DFT results

According to r2SCAN on r2SCAN+rVV10 geometries, a polar o-phase (Pca21) HfO2 (001) film with 6 layers of metal ions and vacuum on both sides (polar axis c, 1×2 cell, with 2 × (OH⁻ added on the positive face and H⁺ added on the negative face), doped with 2 Nd for Hf and 1 O vacancy per 52 Å² cell, dopants in the outermost cation layer at the polarization's negative face) (remark: not checked against measurements) has a solution energy (taking up hexagonal Nd2O3 and giving off monoclinic HfO2) of -0.676 eV per Nd.